crystal, symmetry, functional, remark, energy of mixing from InSb and InAs in the F-43m structure [meV/atom]
In4Sb3As, P-43m, HSEsol, doubtful: it includes the strain energy of another functional's geometry, 14.31
In2SbAs, P-4m2, HSEsol, doubtful: it includes the strain energy of another functional's geometry, 24.73